ordered Mg₀.₁₂₅Zn₀.₈₇₅Se in F4̄3m, #216, C_{Mg} center, ordered phase of the alloy by DD-RSH-CAM -> nearest-neighbor C-Se distance (charge state +2) 2.03 Å, distance of the C atom from the lattice site, charge +2 0.01 Å, nearest-neighbor C-Se distance (charge state +1) 1.94 Å, distance of the C atom from the lattice site, charge +1 0.52 Å, nearest-neighbor C-Se distance (charge state 0) 2.20 Å, distance of the C atom from the lattice site, charge 0 0.02 Å